Crystal & Symmetry & System & Theory & Remark & Work function [eV] & observed \\
\hline
WMo & P21/m & (001) surface, 10.3 Å film & r2SCAN meta-GGA & - & 4.2 & - \\
KIn3 & Fm-3m & (110) surface, 8.0 Å film & GGA-PBEsol & - & 3.0 & - \\
rock-salt InN & Fm-3m & (001) surface, 11.6 Å film & DFT-LDA & - & 4.6 & - \\
manganese monoantimonide (11-20) & #194 & t_film = 8.0 Å & rev-vdW-DF2 & - & 4.5 & - \\
NbW2 & Fmmm & (010) surface, 9.1 Å film & GGA-PBE & - & 4.6 & - \\
Fe3Co & Immm & (010) surface, 7.9 Å film & r2SCAN meta-GGA & - & 4.9 & - \\
Ti-Re compound TiRe & #65 & (010) slab, t_film = 9.1 Å & GGA-PBE & - & 4.8 & - \\
HfSeTe & - & Cl substituting for Te in a sheet, 8.33% Cl & GGA-PBE & doubtful & 4.6 & - \\
LaAuAl3 & I4mm & (100) surface, 6.6 Å film & GGA-PBEsol & - & 4.0 & - \\
ZrPtGe2 & Pmn21 & (100) surface, 8.2 Å film & r2SCAN meta-GGA & - & 4.2 & - \\
hexagonal Pd2As (10-10) & - & t_film = 17.3 Å & GGA-PBEsol & - & 4.9 & - \\
yttrium dodecaboride (001) & #225 & t_film = 11.2 Å & GGA-PBEsol & - & 5.3 & YB12 (Fm-3m): work function = 4.59 eV (298 K) \\